compound; system; method; remark; BE(Hf 4f7/2) relative to E_vac of the surface prior to adsorption (single-line experimental calibration) [eV]
hydroxylated monoclinic HfO2(-111) surface (2.3 terminal OH/nm², 2.3 bridging OH/nm²); "surface Hf atom (bonded to 6 O, and to O of the adsorbate; 1.8 Å below the adsorbate-free surface's top heavy atom) beside intact adsorbed iPrOH, coverage 0.76 per nm²"; r2SCAN ΔSCF on r2SCAN+rVV10 geometries; "its lab check passed, but had no case like this; its calibration, in a metal, may not carry over; less sure for a transition metal in a compound"; 21.49